[r²SCAN+rVV10] In2Te2S in Cc: crystal density = 5.21 g/cm^3, energy relative to the most stable decomposition products = 39 meV atom⁻¹, E_coh = 3.17 eV/atom
[Boltzmann equation in r²SCAN+rVV10] ZrBrCl in P-3m1, temperature: 300: mean κ_lat at room temperature obtained by solving the phonon Boltzmann equation with r2SCAN force constants = 17.20 W/(m·K)
[r²SCAN] AlCuLi2 in F-43m: intermediate principal plasma energy normalized to the largest = 1
[a learned potential, harmonic, on a structure that the potential relaxed and DFT didn't] antifluorite potassium sulphide, element: K: lowest Γ-point optical phonon frequency from a machine-learned potential (negative if imaginary) = 133 cm-1, highest Γ-point phonon frequency without LO-TO splitting (machine-learning potential) = 178 cm-1, minimum phonon frequency over cell-doubling q-points with a machine-learned interatomic potential (negative values denote imaginary frequencies) = 69 cm-1, largest imaginary phonon frequency from a machine-learning potential (given as negative, 0 if none) = 0 cm-1, highest phonon frequency from a machine-learned interatomic potential = 234 cm-1, mean phonon frequency ⟨ω⟩ (MLIP) = 132 cm-1